YSc5Sb6 in C2/m, #12 by r2SCAN+rVV10 → elastic constant (C46) 19.9 GPa
Co3V2O8 in Cmc21, #36 by r2SCAN+U shifted to the HSE06 gap → refractive index at 589 nm (along a) 2.38, refractive index at 589 nm (along b) 2.37, refractive index at 589 nm (along c) 2.39
La6Al2GeS14 in P3, #143 by r2SCAN → electron mass (in the ab plane) 6.2 m_e, electron mass (along c) 1.1 m_e
Nb5Ru6Zn in Cmmm by r2SCAN → states at the Fermi level 0.86 per eV per atom
Cs2MgMnH6 in P-3m1, #164 by r2SCAN → formation energy -0.27 eV/atom
Pd5Au in C2/m, #12 by r2SCAN → states at Fermi level with spin-orbit coupling 1.38 per eV per atom
KNa2HgF6 in R3, #146 by r2SCAN → volume 15.7 Å³/atom
YAgO2 in P63/mmc, #194 by r2SCAN → formation energy -2.48 eV/atom
Ac3SiSe2 in Immm, #71 by r2SCAN+rVV10 → absorption of a small sphere in water (400 to 700 nm) 14 μm²/μm³, absorption of a small sphere in water (700 to 1350 nm) 13 μm²/μm³
InTaSe4 in C2/m, #12 by r2SCAN+rVV10 → interband ε2 (3 eV) 4.9, interband ε2 (5 eV) 8.0
V2O5 in C2/m by r2SCAN → electron effective mass 2.80 m_e
SrMgCu2Zn2 in P-3m1 by r2SCAN → interband ε2 (0.5 eV) 19, interband ε2 (0.75 eV) 12, interband ε2 (1 eV) 22, interband ε2 (1.25 eV) 19, interband ε2 (1.5 eV) 18, interband ε2 (2 eV) 12